DFT results

Within r2SCAN+rVV10, C14H24CuN2O10S4 (P-1) is found to have an electrons per atom (filled shells, C 2p) of 2.9, a band centre from the valence band top (filled shells, C 2p) of -5.10 eV, an electrons per atom (filled shells, O 2p) of 4.9, a band centre from the valence band top (filled shells, O 2p) of -3.40 eV, an electrons per atom (filled shells, S 3p) of 2.0 and a band centre from the valence band top (filled shells, S 3p) of -5.39 eV. the Sc-Ru-Sn compound ScRuSn (I4/mmm) was studied in DFT-r2SCAN, where its electrons per atom (filled shells, Sn 5p) equals 3.0 and its band centre from the Fermi level (filled shells, Sn 5p) equals -2.59 eV. Within r2SCAN+rVV10, the rubidium lanthanum cerium sulfide Rb3La2CeS6 (C2/m) is found to have an electrons per atom (filled shells, Ce 4f) of 1.2, a band centre from the valence band top (filled shells, Ce 4f) of -0.26 eV, an electrons per atom (filled shells, S 3p) of 4.9 and a band centre from the valence band top (filled shells, S 3p) of -2.93 eV. Fe2Ce2O3S2 (I4/mmm) was studied in DFT-r2SCAN, where its electrons per atom (filled shells, O 2p) equals 4.8, its band centre from the Fermi level (filled shells, O 2p) equals -4.79 eV, its electrons per atom (filled shells, S 3p) equals 4.8 and its band centre from the Fermi level (filled shells, S 3p) equals -3.90 eV. Ni2Ir (C2/m) was studied in DFT-r2SCAN, where its electrons per atom (filled shells, Ni 3d) equals 8.8, its band centre from the Fermi level (filled shells, Ni 3d) equals -2.24 eV, its electrons per atom (filled shells, Ir 5d) equals 8.0 and its band centre from the Fermi level (filled shells, Ir 5d) equals -3.72 eV. BaGaB4O8(OH)·H2O (C2/c) was studied in DFT-r2SCAN, where its electrons per atom (filled shells, Ba 5p) equals 5.9, its band centre from the valence band top (filled shells, Ba 5p) equals -9.82 eV, its electrons per atom (filled shells, Ga 4s) equals 0.5, its band centre from the valence band top (filled shells, Ga 4s) equals -5.85 eV, its electrons per atom (filled shells, Ga 4p) equals 0.8 and its band centre from the valence band top (filled shells, Ga 4p) equals -3.68 eV. the barium niobium oxide BaNb2O4 (Pbcm) was studied in DFT-r2SCAN, where its electrons per atom (filled shells, Ba 5p) equals 5.8, its band centre from the valence band top (filled shells, Ba 5p) equals -13.99 eV, its electrons per atom (filled shells, Nb 4d) equals 3.3, its band centre from the valence band top (filled shells, Nb 4d) equals -3.77 eV, its electrons per atom (filled shells, O 2p) equals 4.9 and its band centre from the valence band top (filled shells, O 2p) equals -5.62 eV. Within DFT-r2SCAN, YFePdSi2 (I-4m2) is found to have an electrons per atom (filled shells, Si 3p) of 3.1 and a band centre from the Fermi level (filled shells, Si 3p) of -3.52 eV. Within r2SCAN+rVV10, CuC10N2H8Cl4 (P-1) is found to have an electrons per atom (filled shells, N 2p) of 3.6, a band centre from the valence band top (filled shells, N 2p) of -5.42 eV, an electrons per atom (filled shells, H 1s) of 0.7, a band centre from the valence band top (filled shells, H 1s) of -6.58 eV, an electrons per atom (filled shells, Cu 3d) of 9.3 and a band centre from the valence band top (filled shells, Cu 3d) of -2.09 eV. the La-Pd-Pt compound LaPdPt2 (R-3m) was studied in DFT-r2SCAN, where its electrons per atom (filled shells, Pt 5d) equals 9.0 and its band centre from the Fermi level (filled shells, Pt 5d) equals -3.33 eV. Within r2SCAN+rVV10, the cesium erbium neptunium sulfide Cs2Er2NpS6 (C2/m) is found to have an electrons per atom (filled shells, Cs 5p) of 6.0, a band centre from the valence band top (filled shells, Cs 5p) of -8.14 eV, an electrons per atom (filled shells, Er 5d) of 1.8, an electrons per atom (filled shells, Np 6d) of 2.3, an electrons per atom (filled shells, Np 5f) of 3.9 and a band centre from the valence band top (filled shells, Np 5f) of -0.53 eV. C6H10CoO6 (C2/c) was studied in r2SCAN+U+rVV10, where its electrons per atom (filled shells, Co 3d) equals 7.2, its band centre from the valence band top (filled shells, Co 3d) equals -2.06 eV, its electrons per atom (filled shells, H 1s) equals 0.6, its band centre from the valence band top (filled shells, H 1s) equals -5.24 eV, its electrons per atom (filled shells, C 2p) equals 2.6 and its band centre from the valence band top (filled shells, C 2p) equals -5.24 eV. Within r2SCAN+rVV10, the rubidium yttrium magnesium telluride RbYMgTe3 (Cmcm) is found to have an electrons per atom (filled shells, Rb 4p) of 6.0, a band centre from the valence band top (filled shells, Rb 4p) of -10.96 eV, an electrons per atom (filled shells, Y 4d) of 1.8, an electrons per atom (filled shells, Te 5s) of 1.8, a band centre from the valence band top (filled shells, Te 5s) of -10.09 eV and an electrons per atom (filled shells, Te 5p) of 5.0. Within DFT-r2SCAN, the actinium gold silicide AcAu3Si (I4mm) is found to have an electrons per atom (filled shells, Ac 6d) of 2.2, a band centre from the Fermi level (filled shells, Ac 6d) of -3.27 eV, an electrons per atom (filled shells, Ac 5f) of 0.5, a band centre from the Fermi level (filled shells, Ac 5f) of -3.61 eV, an electrons per atom (filled shells, Au 5d) of 9.6 and a band centre from the Fermi level (filled shells, Au 5d) of -4.98 eV. CuZnMo2O8 (P1) was studied in r2SCAN+U, where its electrons per atom (filled shells, O 2p) equals 4.9 and its band centre from the valence band top (filled shells, O 2p) equals -2.57 eV. TiCu6GeS8 (F-43m) was studied in DFT-r2SCAN, where its electrons per atom (filled shells, Cu 3d) equals 9.6, its band centre from the Fermi level (filled shells, Cu 3d) equals -2.22 eV, its electrons per atom (filled shells, Ti 3d) equals 2.6, its band centre from the Fermi level (filled shells, Ti 3d) equals -2.59 eV, its electrons per atom (filled shells, Ge 4s) equals 1.3 and its band centre from the Fermi level (filled shells, Ge 4s) equals -10.46 eV. Within DFT-r2SCAN, AgTe2F11 (Ima2) is found to have an electrons per atom (filled shells, F 2p) of 5.5 and a band centre from the valence band top (filled shells, F 2p) of -5.12 eV. Within DFT-r2SCAN, the Ir-Ga-Al compound IrGaAl4 (I41/amd) is found to have an electrons per atom (filled shells, Al 3p) of 1.9 and a band centre from the Fermi level (filled shells, Al 3p) of -3.84 eV. the gallium germanide Ga3Ge (P4/mmm) was studied in DFT-r2SCAN, where its electrons per atom (filled shells, Ga 4s) equals 1.2, its band centre from the Fermi level (filled shells, Ga 4s) equals -5.23 eV, its electrons per atom (filled shells, Ga 4p) equals 1.8, its band centre from the Fermi level (filled shells, Ga 4p) equals -4.52 eV, its electrons per atom (filled shells, Ge 4s) equals 1.6 and its band centre from the Fermi level (filled shells, Ge 4s) equals -7.47 eV. Ti3PtN (I4/mcm) was studied in DFT-r2SCAN, where its electrons per atom (filled shells, Ti 3d) equals 2.7, its band centre from the Fermi level (filled shells, Ti 3d) equals -2.50 eV, its electrons per atom (filled shells, Pt 5d) equals 8.8, its band centre from the Fermi level (filled shells, Pt 5d) equals -4.08 eV, its electrons per atom (filled shells, N 2p) equals 4.2 and its band centre from the Fermi level (filled shells, N 2p) equals -5.57 eV. Within DFT-r2SCAN, the potassium lithium zirconium oxide KLiZrO3 (Cmcm) is found to have an electrons per atom (filled shells, K 3p) of 6.0, a band centre from the valence band top (filled shells, K 3p) of -11.82 eV, an electrons per atom (filled shells, Zr 4d) of 1.8, a band centre from the valence band top (filled shells, Zr 4d) of -2.46 eV, an electrons per atom (filled shells, O 2p) of 5.1 and a band centre from the valence band top (filled shells, O 2p) of -1.46 eV. C13H11NO3S (P-1) was studied in r2SCAN+rVV10, where its electrons per atom (filled shells, C 2p) equals 2.8, its band centre from the valence band top (filled shells, C 2p) equals -4.16 eV, its electrons per atom (filled shells, H 1s) equals 0.7, its band centre from the valence band top (filled shells, H 1s) equals -5.37 eV, its electrons per atom (filled shells, O 2p) equals 4.7 and its band centre from the valence band top (filled shells, O 2p) equals -3.01 eV. Within DFT-r2SCAN, the Hf-Mo-Al compound HfMo2Al2 (P4/mbm) is found to have an electrons per atom (filled shells, Hf 5d) of 2.9, a band centre from the Fermi level (filled shells, Hf 5d) of -2.34 eV, an electrons per atom (filled shells, Mo 4d) of 5.5, a band centre from the Fermi level (filled shells, Mo 4d) of -2.19 eV, an electrons per atom (filled shells, Al 3p) of 2.1 and a band centre from the Fermi level (filled shells, Al 3p) of -3.23 eV. Within DFT-r2SCAN, the strontium rhodium zirconium oxide Sr2RhZrO6 (Fm-3m) is found to have an electrons per atom (filled shells, Rh 4d) of 6.9, a band centre from the Fermi level (filled shells, Rh 4d) of -3.56 eV, an electrons per atom (filled shells, Zr 4d) of 2.0, a band centre from the Fermi level (filled shells, Zr 4d) of -4.27 eV, an electrons per atom (filled shells, O 2p) of 5.0 and a band centre from the Fermi level (filled shells, O 2p) of -3.37 eV. Within DFT-r2SCAN, the Sc-Mg compound Sc5Mg2 (I4/mmm) is found to have an electrons per atom (filled shells, Sc 3d) of 1.9 and a band centre from the Fermi level (filled shells, Sc 3d) of -0.92 eV. the dysprosium aluminum germanide Dy2AlGe2 (P4/mbm) was studied in DFT-r2SCAN, where its electrons per atom (filled shells, Ge 4p) equals 2.9 and its band centre from the Fermi level (filled shells, Ge 4p) equals -3.46 eV. C11H9FN2O5 (P-1) was studied in r2SCAN+rVV10, where its electrons per atom (filled shells, C 2p) equals 2.4, its band centre from the valence band top (filled shells, C 2p) equals -5.23 eV, its electrons per atom (filled shells, H 1s) equals 0.6, its band centre from the valence band top (filled shells, H 1s) equals -6.64 eV, its electrons per atom (filled shells, O 2p) equals 4.7 and its band centre from the valence band top (filled shells, O 2p) equals -4.04 eV. Ni3Sn (Pmmn) was studied in DFT-r2SCAN, where its electrons per atom (filled shells, Ni 3d) equals 8.9, its band centre from the Fermi level (filled shells, Ni 3d) equals -1.78 eV, its electrons per atom (filled shells, Sn 5s) equals 1.4, its band centre from the Fermi level (filled shells, Sn 5s) equals -8.78 eV, its electrons per atom (filled shells, Sn 5p) equals 3.1 and its band centre from the Fermi level (filled shells, Sn 5p) equals -4.42 eV. SrPdPt2Ga4 (R-3m) was studied in DFT-r2SCAN, where its electrons per atom (filled shells, Pd 4d) equals 9.3, its band centre from the Fermi level (filled shells, Pd 4d) equals -3.81 eV, its electrons per atom (filled shells, Pt 5d) equals 9.0, its band centre from the Fermi level (filled shells, Pt 5d) equals -3.76 eV, its electrons per atom (filled shells, Ga 4s) equals 1.2 and its band centre from the Fermi level (filled shells, Ga 4s) equals -6.68 eV. Within DFT-r2SCAN, PtAg2Au2 (P-1) is found to have an electrons per atom (filled shells, Pt 5d) of 9.2, a band centre from the Fermi level (filled shells, Pt 5d) of -2.46 eV, an electrons per atom (filled shells, Ag 4d) of 9.9, a band centre from the Fermi level (filled shells, Ag 4d) of -4.51 eV, an electrons per atom (filled shells, Au 5d) of 9.8 and a band centre from the Fermi level (filled shells, Au 5d) of -4.26 eV. Within DFT-r2SCAN, the Sc-Ti-Fe-Co compound ScTiFeCo (F-43m) is found to have an electrons per atom (filled shells, Co 3d) of 7.9 and a band centre from the Fermi level (filled shells, Co 3d) of -2.02 eV. Within r2SCAN+rVV10, C16H26B2N2O8 (P1) is found to have an electrons per atom (filled shells, C 2p) of 2.8, a band centre from the valence band top (filled shells, C 2p) of -4.22 eV, an electrons per atom (filled shells, H 1s) of 0.6, a band centre from the valence band top (filled shells, H 1s) of -5.30 eV, an electrons per atom (filled shells, B 2p) of 1.3 and a band centre from the valence band top (filled shells, B 2p) of -4.10 eV.